Computed values

Compound; Space group; Case; Theory; Remark; Electron affinity (EA) [eV]
AuAlClBr₃; No. 1; 2D slab, 2 layers thick; DFT-LDA; doubtful; 4.5
Nb3AsP2; Fdd2; (010) surface, 7.1 Å film; HSE; -; 4.0
Pb₂Sn₄S₃Se₃; No. 164; (101̄0) slab, thickness t = 10.8 Å; HSE; -; 4.1
CoSeBr; No. 12; 2D slab, 2 layers thick; r²SCAN+rVV10; -; 4.7
K₂CaBr₄ (potassium calcium bromide); -; (100)-oriented film, approximately 12 Å thick, indexed in the ordered unit cell, with Cl on the outermost Br sites; GGA-PBEsol; -; 1.7
KZnP (potassium zinc phosphide); -; (112̄0)-oriented film, approximately 10 Å thick, indexed in the ordered unit cell, with Na on the outermost K sites; r²SCAN; -; 2.3
BeZnS2; Cm; (010) surface, 7.2 Å film; BEEF-vdW; -; 3.2
Cs₂ZrCl₄Br₂; No. 12; (001) slab, thickness t = 12.2 Å; GGA-PBEsol; -; 3.2
RbTlI2; R-3m; (10-10) surface, 8.7 Å film; optB86b-vdW; -; 2.9
BaSrSbI; No. 160; (112̄0) slab, thickness t = 7.3 Å; HSE; -; 2.4
B₄CO₄; -; (110)-oriented film, approximately 12 Å thick, indexed in the ordered unit cell, with Se on the outermost O sites; MVS; -; 3.7
BaHOBr; No. 62; (010) slab, thickness t = 6.5 Å; GGA-PBEsol; -; 1.6
Ca2MgAsSb; Cmc21; (100) surface, 4.4 Å film; MS0; -; 2.7
Pb2STe; R3m; (11-20) surface, 12.8 Å film; HSE; -; 3.3
GaAl₃PSb₃; No. 160; (112̄0) slab, thickness t = 4.2 Å; HSE03+SOC; doubtful: this k-mesh is coarse for a metal; 3.6
Ba4AsSe2; Cmcm; (110) surface, 8.7 Å film; r²SCAN+SOC; -; 1.9